When an AlCu6Co(11-20) slab (R-3m) (4.0 Å thick layer) is calculated with DFT (PBEsol), the theoretical band gap is 0.00 eV.

When Co2Pt2NiRh2 (Pm) is calculated with BEEF-vdW, the theoretical band gap is 0.00 eV.

When Ga6La (P4/nbm) is calculated with HSE06 hybrid DFT, the theoretical band gap is 0.00 eV.

When M-type LuTaO4 (C2/c) is calculated with LAK, the theoretical band gap is 4.80 eV.

We ran HSE06 hybrid DFT on a (110) film of Hf2Pt2GaBi (about 9 Å thick, with P for the outermost Bi) and found that its theoretical band gap is 0.00 eV.

When NiCo3Ti4 (Amm2) is calculated with r2SCAN meta-GGA, the theoretical band gap is 0.00 eV.

When Mg2AgInSe4 (I-42m) is calculated with TPSSh, the theoretical band gap is 1.97 eV.

When the (100) surface of NbTe4 (P4/mcc) (13.0 Å film) is calculated with HISS+SOC, the theoretical band gap is 0.00 eV. Measurements on bulk NbTe4 (P4/mcc) find a band gap of 0 eV (metallic, no gap).